AgCl₃Mg (space group P-31m), (11-20) in-plane biaxial strain of -1.2% by TASK → theoretical E_g 4.8 eV
wurtzite aluminum arsenide (space group P6₃mc), uniaxially strained by -1.2% along [0001] by HSE06 → theoretical E_g 2.4 eV [experiment: unstrained AlAs (F-43m): band gap 2.16 eV (298 K)]
AlBaGa₂Zn (space group I-4m2) by MS-PBEl → theoretical E_g 0.0 eV
PbSe₂Sr (space group P4/mmm) by HSE06 → theoretical E_g 1.3 eV
stannite silver zinc tin sulfide, (001) in-plane biaxial strain of +0.5% by evGW@r2SCAN → theoretical E_g 1.4 eV
CuGeTi (space group I4/mmm) by HSE06 → theoretical E_g 0.0 eV
GeNa₂S₃TeZn (space group Cm) by r2SCAN+SOC → theoretical E_g 1.1 eV
molybdenum monoboride (space group I4₁/amd) by r2SCAN+SOC → theoretical E_g 0.0 eV [experiment: band gap 0 eV (α, metallic, no gap)]
MoS₃SeW (space group P3m1) by r2SCAN+D3(BJ) → theoretical E_g 0.7 eV
AlAs₃In₃Sb (space group Amm2) by HSE12 → theoretical E_g 0.9 eV
Ir₅RhSi₄ (space group C2/m), (001) in-plane biaxial strain of +3.6% by MS-PBEl → theoretical E_g 0.0 eV
BaCu₂Si (space group Pmmn) by HSE06 → theoretical E_g 0.0 eV